Computed values

## clean Pt(111), reaction [C4H9S]* + Hf(NMe2)4 → NMe2* + [C4H9S]Hf(NMe2)3 (Hf(NMe2)4 = tetrakis(dimethylamido)hafnium) at a full inhibitor layer of butanethiol (bound by BuSH → C4H9S* + ½ H2; 5.4 per nm²), less one molecule per cell,, 1.67 nm² supercell
r²SCAN+rVV10 results
remark: not checked against measurements; a surface atom is drawn up, over an unknown barrier; from a constrained structure, not a true saddle
transition-state energy (relative to the separated reactants): 2.26 eV
activation barrier (from the adsorbed state): 3.01 eV

## OH-terminated amorphous Al2O3 (7.2 OH nm⁻²), reaction O-H* + MoCl5 → O-MoCl4* + HCl at a full inhibitor layer of 1-octanethiol (bound by OctSH + OH* → C8H17S* + H2O; 4.5 per nm²), 1.11 nm² supercell
optB88-vdW//r²SCAN+rVV10 results
remark: not checked against measurements; a higher saddle may lie on the way; from a constrained structure, not a true saddle; one patch of a glass that a learned potential made; the slab has a lower form
transition-state energy (relative to the separated reactants): 1.97 eV
activation barrier (from the adsorbed state): 2.65 eV
shift of the transition-state energy by the inhibitor (inhibited less uninhibited surface, each at its best site): 3.20 eV

## bare Ru(0001), reaction HfCl4 → HfCl3* + Cl* at a full inhibitor layer of hexanethiol (bound by HexSH → C6H13S* + ½ H2; 5.7 per nm²), less one molecule per cell,, 1.57 nm² cell
rev-vdW-DF2//r²SCAN+rVV10 results
remark: not checked against measurements; the inhibitors move aside, over an unknown barrier; the top may be a constrained point on the way into the layer
transition-state energy (relative to the separated reactants): 0.76 eV
shift of the transition-state energy by the inhibitor (inhibited less uninhibited surface, each at its best site): 3.08 eV

## amorphous fluorinated silicon oxide (SiOF) with 7 at.% fluorine (simulation cell Si36F8O68), reaction Si-O + H2 → Si-H + H-O of one molecule with one Si-O bond, at one Si–O bond (1.62 Å) chosen for its low-lying transition state, where the attacked Si has 1 F and 3 O neighbors and the leaving O has 2 Si neighbors and a bond angle of 122°
rev-vdW-DF2 on r²SCAN+rVV10 geometries results
remark: barely checked against measurements; the glass is a bond-switching model; probably about 0.2 eV too low, to judge by coupled cluster on molecules
transition-state energy (relative to the free gas and the empty glass): 2.22 eV
activation barrier (from the molecule's lowest state beside the bond): 2.29 eV

## methylated amorphous SiO2 with 2.8 × 10¹⁴ Si-CH3/cm² and 1.4 × 10¹⁴ OH/cm² (SiOCH model), reaction [C4H6O2]H* + RuO4 → [C4H6O2]ORuO2(OH)* at a full inhibitor layer of butanoic acid (bound by nPrCOOH + OH* → C4H7O2* + H2O; 0.7 per nm²), 1.45 nm² supercell
ωB97M-V//r²SCAN+rVV10 results
remark: not checked against measurements; its electronic state is in doubt; one patch of a glass that a learned potential made; the slab may have a lower form
transition-state energy (relative to the separated reactants): 0.68 eV
activation barrier (from the adsorbed state): 1.11 eV

## clean Cu(111), reaction AlMe3 → C3H8Al* + H* (by C-H scission; AlMe3 = trimethylaluminium) at a full inhibitor layer of butanethiol (bound by BuSH → C4H9S* + ½ H2; 6.1 per nm²), less one molecule per cell,, 1.48 nm² supercell
rev-vdW-DF2//r²SCAN+rVV10 results
remark: not checked against measurements; an unconfirmed saddle
transition-state energy (relative to the separated reactants): 0.87 eV
activation barrier (from the adsorbed state): 1.19 eV
shift of the transition-state energy by the inhibitor (inhibited less uninhibited surface, each at its best site): 0.54 eV

## AlN(0001) with 0.75 ML NH2 + 0.25 ML NH3 on the surface Al atoms, reaction Mo(C6H6)2 → Mo(C6H6)* + C6H6, 1.00 nm² supercell
optB88-vdW//r²SCAN+rVV10 results
remark: r2SCAN+rVV10 missed its lab check on barriers; a lower path may exist; a structure isn't fully relaxed; from a constrained structure, not a true saddle; the polar slab has an unscreened field
transition-state energy (relative to the separated reactants): 1.12 eV

## bare W(110), reaction Ta(NtBu)(NMe2)3 → C10H26N4Ta* + H* (by C-H scission; Ta(NtBu)(NMe2)3 = (tert-butylimido)tris(dimethylamido)tantalum) at a full inhibitor layer of aniline (bound by aniline → C6H6N* + ½ H2; 2.0 per nm²), 1.48 nm² cell
optB88-vdW//r²SCAN+rVV10 results
remark: not checked against measurements
transition-state energy (relative to the separated reactants): -0.56 eV
activation barrier (from the adsorbed state): 0.70 eV
shift of the transition-state energy by the inhibitor (inhibited less uninhibited surface, each at its best site): 2.71 eV
reaction energy (from the separated reactants to the adsorbed products): -1.33 eV

## amorphous Si3N4 surface with 4.3 NH2 nm⁻² and 4.3 NH nm⁻², reaction MeSO3H → O3SMe* + H* (by O-H scission, opening one of the surface's Si-N bonds; MeSO3H = methanesulfonic acid), 1.16 nm² supercell
optB88-vdW//r²SCAN+rVV10 results
remark: r2SCAN+rVV10 missed its lab check on barriers; a higher saddle may lie on the way; its edge-sharing tetrahedra may be unusually reactive; one patch of a glass that a learned potential made; the slab has a lower form
transition-state energy (relative to the separated reactants): -1.29 eV
largest barrier from a minimum on the path itself: 0.36 eV

## phosphosilicate glass with one P to eight Si (modelled as Si32P4O74), reaction P-O + HCl → P-Cl + H-O of one molecule with one P-O bond, at one 1.56 Å bond picked as typical, with the attacked P bonded to 4 O, and the leaving O to 1 P and 1 Si at an angle of 144° to the bond
r²SCAN+rVV10 results
remark: barely checked against measurements; the glass is a bond-switching model; other bonds change too; probably about 0.2 eV too low, to judge by coupled cluster on molecules; the highest of 2 saddles; a higher saddle may lie on the way
transition-state energy (relative to the free gas and the empty glass): 2.24 eV
activation barrier (from the molecule's lowest state beside the bond): 2.72 eV

## amorphous SiCN:H dielectric whose H atomic fraction is 39% (represented by Si36N22C28H54), reaction Si-C + H2S → Si-SH + H-C of one molecule with one Si-C bond, one bond chosen as representative, 1.9 Å long, coordination 1 N + 3 C at the attacked Si and 1 H + 3 Si at the leaving C, angles to the bond at that C 104°, 110°, 121°
rev-vdW-DF2 on r²SCAN+rVV10 geometries results
remark: barely checked against measurements; the glass is a bond-switching model; probably about 0.2 eV too low, to judge by coupled cluster on molecules
transition-state energy (relative to the free gas and the empty glass): 2.78 eV
activation barrier (from the molecule's lowest state beside the bond): 1.90 eV

## native cobalt oxide, modelled as wurtzite CoO(0001) with 5.7 bridging OH/nm², reaction Ru(tmm)(CO)3 → Ru(tmm)(CO)2* + CO (Ru(tmm)(CO)3 = tricarbonyl(trimethylenemethane)ruthenium) at a full inhibitor layer of acetic acid (bound by AcOH + OH* → C2H3O2* + H2O; 5.7 per nm²), less one molecule per cell,, 1.40 nm² supercell
HSE06-D3(BJ)//r²SCAN+rVV10 results
remark: not checked against measurements
transition-state energy (relative to the separated reactants): 1.64 eV
activation barrier (from the adsorbed state): 2.33 eV
shift of the transition-state energy by the inhibitor (inhibited less uninhibited surface, each at its best site): 0.46 eV
reaction energy (from the separated reactants to the adsorbed products): 1.19 eV
reaction energy (from the separated reactants to the separated products): 1.20 eV

## (111)-oriented TiN terminated by a full monolayer of NH instead of the next plane of nitrogen, reaction N-H* + MoO2Cl2 → N-MoOCl2(OH)*, 0.93 nm² supercell
rev-vdW-DF2//r²SCAN+rVV10 results
remark: r2SCAN+rVV10 missed its lab check on barriers
transition-state energy (relative to the separated reactants): -0.08 eV

## OH-terminated amorphous HfO2 (6.7 OH nm⁻²), reaction [C5H7O2]* + HfCp2Me2 → Me* + [C5H7O2]Hf(C5H5)2Me* (HfCp2Me2 = bis(cyclopentadienyl)dimethylhafnium) at a full inhibitor layer of acetylacetone (enol) (bound by Hacac + OH* → C5H7O2* + H2O; 3.3 per nm²), less one molecule per cell,, 1.19 nm² supercell
ωB97M-V//r²SCAN+rVV10 results
remark: not checked against measurements; an unconfirmed saddle; one patch of a glass that a learned potential made
transition-state energy (relative to the separated reactants): 0.70 eV
activation barrier (from the adsorbed state): 1.42 eV

## OH-terminated amorphous TiO2 (4.1 OH nm⁻²), reaction MoCl5 → MoCl4* + Cl* at a full inhibitor layer of bis(dimethylamino)dimethylsilane (bound by SiMe2(NMe2)2 + H* → SiC4H12N* + C2H7N; 2.0 per nm²), less one molecule per cell,, 1.46 nm² supercell
HSE06-D3(BJ)//r²SCAN+rVV10 results
remark: not checked against measurements; from a constrained structure, not a true saddle; one patch of a glass that a learned potential made
transition-state energy (relative to the separated reactants): -1.42 eV
activation barrier (from the adsorbed state): 0.22 eV
shift of the transition-state energy by the inhibitor (inhibited less uninhibited surface, each at its best site): 0.15 eV

## OH-terminated amorphous Ta2O5 (4.7 OH nm⁻²), reaction O-H* + HfCl4 → O-HfCl3* + HCl at a full inhibitor layer of butanethiol (bound by BuSH + OH* → C4H9S* + H2O; 3.1 per nm²), 1.27 nm² supercell
HSE06-D3(BJ)//r²SCAN+rVV10 results
remark: not checked against measurements; an unconfirmed saddle; one patch of a glass that a learned potential made; the slab has a lower form
transition-state energy (relative to the separated reactants): -0.75 eV
activation barrier (from the adsorbed state): 0.92 eV
shift of the transition-state energy by the inhibitor (inhibited less uninhibited surface, each at its best site): 0.81 eV

## clean Mo(110), reaction Mo(NMe2)4 → Mo(NMe2)3* + NMe2* (Mo(NMe2)4 = tetrakis(dimethylamido)molybdenum) at a full inhibitor layer of acetic acid (bound by AcOH → C2H3O* + O* + ½ H2; 3.9 per nm²), less one molecule per cell,, 1.54 nm² supercell
rev-vdW-DF2//r²SCAN+rVV10 results
remark: not checked against measurements
transition-state energy (relative to the separated reactants): -0.98 eV
shift of the transition-state energy by the inhibitor (inhibited less uninhibited surface, each at its best site): 2.86 eV
reaction energy (from the separated reactants to the adsorbed products): -1.64 eV